First-principles data

RPBE run on germanium-I, F–F complex (Fᵢ–Fᵢ), at the measured lattice, charge 0, C2h symmetry, local vibrational mode: the 3rd highest of 4, shared by the defect's F and F (remark: the cell may be too small) finished: harmonic frequency calculated in the 64-atom host supercell with one k-point = 333 1/cm
r²SCAN+rVV10 run on slab model of the tetragonal HfO₂ (101) surface (P42/nmc, free-standing, 6 cation layers), indexed on a 3.6 × 3.6 × 5.2 Å cell, with 2 H2O taken up on each face, doped with 1 La for Hf and 1 interstitial H per 45 Å² cell, dopants in the second cation layer at the face with the lower vacuum level before doping (remark: not checked against measurements; the doped film is only metastable) finished: E_sol (from H₂O and hexagonal La₂O₃, releasing m-HfO₂) = -0.190 eV per La
r²SCAN+rVV10 run on free-standing slab model of the (011) surface of polar orthorhombic Pmn2_1 HfO₂ containing 5 cation layers, indexed on a 3.4 × 5.1 × 3.8 Å cell, with 2 × (O replaced by NH) on each face per 43 Å² cell (remark: not checked against measurements; it may have no barrier to the lower form; sensitive to the arrangement of H; only metastable; the k-mesh can miss a band edge) finished: electron affinity E_vac − E_C (bulk E_C, surface with positive bound polarization charge) = 1.33 eV, electron affinity χ of the negatively poled surface, referenced to the bulk conduction band minimum = 3.50 eV
binary-encounter-Bethe (BEB) theory on G0W0 levels//ωB97X-D3(BJ) run on gaseous Mo(CO)4(py), name: tetracarbonyl(pyridine)molybdenum (remark: not checked against measurements) finished: total electron impact ionisation cross-section at 8 eV = 0.468 Å², total electron impact ionisation cross-section at 10 eV = 1.77 Å², total electron impact ionisation cross-section at 12 eV = 3.11 Å², total electron impact ionisation cross-section at 15 eV = 5.70 Å², total electron impact ionisation cross-section at 20 eV = 12.1 Å², total electron impact ionisation cross-section at 30 eV = 21.7 Å²
RPBE on r²SCAN geometries run on NbN (P-6m2), Ti migration by the interstitial mechanism (remark: not checked against measurements; a lower path may be missing) finished: E_m along [001] = 1.64 eV, upper-bound activation energy for migration in three dimensions = 1.93 eV, solution energy at the highest saddle point, relative to bulk Ti = 10.63 eV
r²SCAN+rVV10 run on hexagonal molybdenum ditelluride, Mn interstitial finished: QTAIM charge of the Mn atom with the defect in the +1 charge state = 0.88 e, QTAIM charge of the Mn atom with the defect in the 0 charge state = 0.43 e
r²SCAN-D4//ωB97X-D3(BJ) run on encounter complex in the gas-phase protolytic reaction of Nb(OH)₂Cl₃ with H₂O yielding Nb(OH)₃Cl₂ and HCl, singlet (remark: not checked against measurements) finished: relative enthalpy at 298 K (vs. separated reactants) = -61.0 kJ mol⁻¹
rev-vdW-DF2 run on (101)-oriented alpha-cristobalite SiO₂ with 4.9 Q3 Si-OH surface sites per nm², band of the C-H stretch of CH bonded to two C and Hf (8 modes per cell) at the reacting site after the step O-H* + Hf(MeCp)2Me(OMe) → O-Hf(MeCp)2Me* + MeOH, 1.6 nm² cell (remark: such values missed their lab check in r2SCAN+rVV10; the product may have lower forms) finished: harmonic freq. (intensity-weighted avg.) = 3137 1/cm
PBEsol on r²SCAN geometries run on P atom inserted into amorphous Ru₅₀Ta₅₀, relaxed from the largest voids, mean over sites (remark: the same calculation in r2SCAN missed its lab check; a learned potential made the glass; single hops understate the barrier to diffusion) finished: lowest single-hop migration barrier = 1.12 eV
HSE06+D3(BJ) run on interstitial O near the interface of amorphous HfO2 on monolayer WS2, 0.1 Å into the monolayer WS2 from interface 1, bonded to 1 S at charge 0, bonded to 1 H + 1 Hf at charge -2 (remark: one site in one model; a metastable level; this method missed its lab check) finished: E_t − E_V (0/-1, ML WS₂) = 1.96 eV, (0/-1) transition level below the conduction band minimum of monolayer WS₂ = 0.11 eV, ε(0/-1) − E_VBM, a-HfO₂ = 3.22 eV, energy from the 0/-1 transition level up to the amorphous HfO₂ CBM = 2.34 eV
optB86b-vdW on r²SCAN geometries run on RuTi (No. 221), Rh on the Ru site (remark: not checked against measurements) finished: defect formation energy of dissolved Rh, chemical potentials fixed by bulk Rh and bulk Ru = -0.06 eV
r²SCAN with HSE06 band edges run on ordered AlSb₀.₁₂₅As₀.₈₇₅ (No. 216), W interstitial, an ordered alloy, in the growth that favours it most, with chemical potentials relative to the elements of 0 eV for W (remark: a lower state may be missing; not checked against measurements) finished: formation energy (charge +2, Fermi level at VBM) = 2.77 eV, formation energy (charge +1, Fermi level at VBM) = 3.14 eV, formation energy (charge 0, Fermi level at VBM) = 4.20 eV, defect formation energy at mid-gap = 3.97 eV
ωB97M-V/C-PCM//B3LYP-D4 run on cleavage of the Ge–Ge bond in the Ge cluster model Ge(GeH₃)(OH)₂-GeH₃ by aqueous HF₂⁻, 4 further explicit waters, etchant at 1 mol/L, associative path (remark: this method missed its lab check) finished: Gibbs free energy of association of the separated reactants into the reactant complex at 25 °C = 10.4 kJ mol⁻¹, relative Gibbs energy of TS1 (Ge-F formation, 25 °C, separated reactants taken as zero) = 54.4 kJ mol⁻¹, Gibbs free energy at 25 °C of adduct intermediate Int1 referenced to the infinitely separated reactants = 31.2 kJ mol⁻¹, ΔG‡ measured from the separated reactants at 25 °C (TS2: Ge–Ge scission and H transfer) = 99.0 kJ mol⁻¹, second-intermediate free energy referenced to the free reactants (bond broken, entering group bonded to the centre, 25 °C) = 99.0 kJ mol⁻¹, G(TS3, H transfer) − G(isolated reactants) at 25 °C = 111.9 kJ mol⁻¹
rev-vdW-DF2 run on MoO2(acac)2 adsorbed on Mo(110) precovered with 9.1 NH per nm², 1.75 nm² cell, acac: acetylacetonate (remark: the layer rearranges into a higher form than its reference, and a lower one may exist; the layer has a lower arrangement that the search missed) finished: net Bader charge of the adsorbate = -2.55 e, ΔWF on adsorption = -0.09 eV, highest unscaled harmonic adsorbate frequency ω_max = 3098 1/cm
optB88-vdW//rev-vdW-DF2 run on H₂ adsorbed on the Rh(111) surface precovered with 11.9 × 10^14 F atoms/cm², 1.01 nm² cell (remark: the same calculation in rev-vdW-DF2 missed its lab check on clean surfaces; it may split as it lands) finished: E_ads − E_ads(clean surface), positive if weaker = 0.12 eV
r²SCAN+rVV10 run on tetragonal-phase Hf₀.₅Zr₀.₅O₂ (P42/nmc) with substitutional nitrogen on 3.12% of the anion sublattice and 1.56% of oxygen sites left empty as compensating vacancies, clamped to the polar phase's (001) plane at -2% biaxial strain, in its own lowest orientation, one quasi-random Hf16Zr16O61N2 cell finished: mean atomic charge of Hf from Bader analysis = 2.72 e, mean atomic charge of Zr from Bader analysis = 2.68 e, mean atomic charge of O from Bader analysis = -1.36 e, mean atomic charge of N from Bader analysis = -1.76 e